{"compound": "fluorinated monoclinic HfO2(-111), with 18.3 F per nm²", "system": "C atom (bonded to 3 H and C) of intact adsorbed AlMe2(OiPr), coverage 0.76 per nm²", "method": "r²SCAN ΔSCF on r²SCAN+rVV10 geometries", "remark": "its lab check passed, but had no case like this; the surface is metastable, as it has a lower form; a bond of the surface opens", "C 1s BE (vs. E_vac of the adsorbate-free surface, one-point calibration to experiment) [eV]": 291.93}
{"compound": "α-cristobalite SiO2(101) surface with 4.9 single silanol groups per nm²", "system": "C atom (in C4H10GaO3; bonded to 2 H, C and Ga; one of 2 alike) of the adsorbed product of the step O-GaEt2* + O3 → O-GaEt(CH2CH2-OOOH)* (earlier: GaEt3 binds at O-H and loses Et as C2H6), coverage 0.61 × 10¹⁴ cm⁻²", "method": "PBEsol ΔSCF on r²SCAN+rVV10 geometries", "remark": "its lab check passed, but had no case like this; the product may have lower forms", "C 1s BE (vs. E_vac of the adsorbate-free surface, one-point calibration to experiment) [eV]": 289.47}
{"compound": "a-Al2O3 with OH coverage of 7.2 nm⁻²", "system": "C atom (in a molecule with no bond to the surface; bonded to H, 2 C and Ru; C-C 1.42 to 1.43 Å, C-Ru 2.19 Å; one of 2 alike) of intact adsorbed tricarbonyl(1,3-cyclohexadiene)ruthenium, coverage 0.90 × 10¹⁴ cm⁻²", "method": "r²SCAN ΔSCF on r²SCAN+rVV10 geometries", "remark": "its lab check passed, but had no case like this; one small patch, and a learned potential made the glass; the surface is metastable, as it has a lower form", "C 1s BE (vs. E_vac of the adsorbate-free surface, one-point calibration to experiment) [eV]": 290.68}
{"compound": "clean (10-10) surface of β-Si3N4", "system": "C atom (in CH3In; bonded to 3 H and In) of reacted InMe3 (split into CH3In (on N) and 2 × CH3 (on Si)), coverage 0.76 × 10¹⁴ cm⁻²", "method": "r²SCAN ΔSCF on r²SCAN+rVV10 geometries", "remark": "its lab check passed, but had no case like this; other products may be lower", "C 1s BE (vs. E_vac of the adsorbate-free surface, one-point calibration to experiment) [eV]": 290.81}
{"compound": "(111) face of silicon in which each topmost atom carries one CH3", "system": "surface C atom (bonded to 3 H, and to C of the adsorbate; 2.5 Å above the adsorbate-free surface's top heavy atom) beside reacted C2H4 (turned into C3H7 (with CH3 from the slab, on Si)), coverage 0.87 × 10¹⁴ cm⁻²", "method": "HSE06 ΔSCF on r²SCAN+rVV10 geometries", "remark": "other products may be lower", "C 1s BE (vs. E_vac of the adsorbate-free surface, one-point calibration to experiment) [eV]": 289.26}